Simulation summary

At the RPBE level, an ordered alloy with Mn on 1 of 8 Ga sites in gallium arsenide (GaAs) (F-43m) (electrically neutral F-43m cell of Ga7MnAs8, tensile test along [111], fully relaxed apart from the imposed strain) shows a true stress at 1% tensile strain of 0.94 GPa, a true stress at 2.5% tensile strain of 2.26 GPa, a true stress at 5% tensile strain of 4.31 GPa, a true stress at 7.5% tensile strain of 6.16 GPa, a true stress at 10% tensile strain of 7.73 GPa and a true stress at 12.5% tensile strain of 8.91 GPa. At the RPBE level, an ordered alloy with Zr on 1 of 16 Cu sites in copper (Cu) (Fm-3m) (Cu15Zr (neutral, Fmmm), loaded in tension along [110] with the transverse and shear stresses relaxed) shows a true stress at 10% tensile strain of 2.16 GPa. At the r²SCAN level, an ordered alloy with Cu on 1 of 8 Ti sites in titanium nitride (TiN) (Fm-3m) (electrically neutral R3m cell of Ti7CuN8, tensile test along [100], fully relaxed apart from the imposed strain) (remark: the cell distorts with no load, and only one orientation of that was followed) shows a true stress at 1% tensile strain of 3.37 GPa, a true stress at 2.5% tensile strain of 8.12 GPa, a true stress at 5% tensile strain of 14.9 GPa, a true stress at 6.2% tensile strain of 17.1 GPa, a true stress at 7.5% tensile strain of 18.5 GPa and a true stress at 8.8% tensile strain of 18.8 GPa. According to PBEsol, gallium oxide (Ga2O3) (R-3c) (corundum structure, uniaxial tension along [10-10], all other stress components relaxed) has a true stress at 1% tensile strain of 2.71 GPa, a true stress at 2.5% tensile strain of 6.47 GPa, a true stress at 5% tensile strain of 11.7 GPa, a true stress at 7.5% tensile strain of 15.3 GPa, a true stress at 8.8% tensile strain of 16.1 GPa and a true stress at 10% tensile strain of 16.4 GPa. According to optB88-vdW, molybdenum disulfide (MoS2) (P63/mmc) (polytype 2H, tensile axis [0001], other σij = 0) has a true stress at 15% tensile strain of 1.83 GPa. At the RPBE level, nickel monoaluminide (NiAl) (Pm-3m) (stretched along [210], otherwise unconstrained) shows a true stress at 1% tensile strain of 1.29 GPa, a true stress at 2.5% tensile strain of 2.93 GPa, a true stress at 5% tensile strain of 5.14 GPa, a true stress at 7.5% tensile strain of 6.88 GPa, a true stress at 10% tensile strain of 8.27 GPa and a true stress at 12.5% tensile strain of 9.46 GPa. At the r²SCAN level, an ordered alloy with Si on 1 of 16 Ru sites in ruthenium (Ru) (P63/mmc) (electrically neutral P-6m2 cell of Ru15Si, tensile test along [0001], fully relaxed apart from the imposed strain) (remark: run without spin, though a magnetic state lies lower at the highest stress) shows a true stress at 1% tensile strain of 5.07 GPa, a true stress at 2.5% tensile strain of 12.2 GPa, a true stress at 5% tensile strain of 22.3 GPa, a true stress at 7.5% tensile strain of 30.5 GPa, a true stress at 8.8% tensile strain of 33.6 GPa and a true stress at 10% tensile strain of 36.1 GPa. According to r²SCAN, vanadium (V) (Im-3m) (stretched along [111], otherwise unconstrained) has a true stress at 22.5% tensile strain of 23.0 GPa and a true stress at 25% tensile strain of 25.9 GPa. At the PBEsol level, tantalum trialuminide (TaAl3) (I4/mmm) (D022, uniaxial [001] tension under a fixed hydrostatic pressure of 8 GPa, all other stress components relaxed, stress and strain taken as increments from the hydrostatic state) shows a true stress at 1% tensile strain of 3.09 GPa, a true stress at 2.5% tensile strain of 7.53 GPa, a true stress at 5% tensile strain of 14.4 GPa, a true stress at 7.5% tensile strain of 20.5 GPa, a true stress at 10% tensile strain of 25.7 GPa and a true stress at 12.5% tensile strain of 30.1 GPa. According to r²SCAN, Al3Sc (Pm-3m) (L12 structure, under a constant hydrostatic pressure of 8 GPa, in tension along [100], other stresses relaxed, stress and strain counted from the hydrostatic state) (remark: past the first instability in r2SCAN) has a true stress at 47.5% tensile strain of 26.3 GPa.